Al₂GaPSb₂ (P3m1), neutral Ga interstitial, 54-atom simulation cell / r2SCAN / calculated HOMO-LUMO gap 0.000 eV
Al₃In₃P₅Sb (Pm), Cd substitutional on In (next to 3 P and 1 Sb), 1 of 6 replaced / r2SCAN / calculated HOMO-LUMO gap 0.000 eV
AuCuRb₂Cl₂Br₄ (I4/mmm), Te substitutional on Br, 1 of 12 replaced / DSH / calculated HOMO-LUMO gap 0.169 eV / cell spin magnetic moment 1 Bohr magnetons / largest atomic spin magnetic moment 0.673 Bohr magnetons
In6AlAs4Sb3 (Cm), Mg substituting for In (site 3 of 6), 1 in 18 / HSE06 / calculated HOMO-LUMO gap 0.000 eV
InGaSe2 (P-6m2), neutral In-on-Se antisite (site 1 of 4), 48-atom cell / HSE06+D3(BJ) / calculated HOMO-LUMO gap 0.000 eV / largest atomic spin magnetic moment 0.082 Bohr magnetons
zinc-blende GaSb (F-43m), Ir substituting for Ga, 1 in 16 / LDA / calculated HOMO-LUMO gap 0.000 eV
Al₂Ga₄P₃Sb₃ (P3m1), neutral Ga monovacancy (site 2 of 4), 36-atom simulation cell / B3LYP (remark: doubtful) / calculated HOMO-LUMO gap 0.000 eV / cell spin magnetic moment 0.500 Bohr magnetons / largest atomic spin magnetic moment 0.075 Bohr magnetons
TlGe3SbTe5 (Cm), neutral Tl interstitial, 30-atom cell / MS2 / calculated HOMO-LUMO gap 0.000 eV
Hg₇Se₂Te₅ (Cm), Bi substitutional on Te (site 2 of 5), doped with 10% bismuth / vdW-DF-cx / calculated HOMO-LUMO gap 0.000 eV
Cs2PdH4 (P42/mnm), neutral H vacancy (site 2 of 2), 28-atom cell / DD-PBE0 / calculated HOMO-LUMO gap 2.799 eV / cell spin magnetic moment 1 Bohr magnetons / largest atomic spin magnetic moment 0.374 Bohr magnetons
3R β-CuCNS (R3m), Pt substitutional on Cu, 1 of 8 replaced / r2SCAN (remark: doubtful: a missing or small moment may come from starting with too little spin, or none) / calculated HOMO-LUMO gap 0.000 eV
CoAuS₂ (P2/c), Pb substitutional on Au, 1 of 8 replaced / PBEsol / calculated HOMO-LUMO gap 0.000 eV
In6N5As (P3m1), neutral In vacancy (site 6 of 6), 36-atom cell / PBEsol+D3 (remark: doubtful: the moment doesn't fit the electron count, so bands are partly filled on this k-mesh) / calculated HOMO-LUMO gap 0.000 eV
SnSi₆ (C2/m), neutral interstitial H, 42-atom simulation cell / HSE06 / calculated HOMO-LUMO gap 0.000 eV
InGa7Sb8 (Fmm2) / PBEsol / calculated HOMO-LUMO gap 0.000 eV
GaCrV₂O₆ (R3), neutral vanadium interstitial, 40-atom simulation cell / HISS / calculated HOMO-LUMO gap 1.431 eV / cell spin magnetic moment 9 Bohr magnetons / largest atomic spin magnetic moment 2.536 Bohr magnetons
BiInTe₂ (R3m), Cd substitutional on In, 1 of 7 replaced / LDA / calculated HOMO-LUMO gap 0.000 eV
Al₇GaP₇As (Cm), Si substitutional on Al (site 5 of 7), doped with 14.3% silicon / HSE06 / calculated HOMO-LUMO gap 0.000 eV
Al₂GaIn₃As₆ (Cm), neutral Al-on-As antisite defect (next to 1 Al and 3 In), 36-atom simulation cell / LDA / calculated HOMO-LUMO gap 0.000 eV
CoAsO₄ (Pnc2), neutral Co-on-As antisite defect, 48-atom simulation cell / DD-PBE0 / calculated HOMO-LUMO gap 1.103 eV / cell spin magnetic moment 2 Bohr magnetons / largest atomic spin magnetic moment 0.422 Bohr magnetons
Al₃In₅As₄Sb₄ (R3m) / SCAN+rVV10 / calculated HOMO-LUMO gap 0.000 eV
Ga3AlAs2Sb2 (Pm), neutral Sb interstitial, 32-atom cell / LDA / calculated HOMO-LUMO gap 0.000 eV
Ga7PAs5Sb (Cm), neutral Ga-on-As antisite (site 3 of 5), 42-atom cell / LDA / calculated HOMO-LUMO gap 0.000 eV
In₂NP (P3m1), Te substitutional on P (site 1 of 2), 1 of 8 replaced / PBEsol / calculated HOMO-LUMO gap 0.000 eV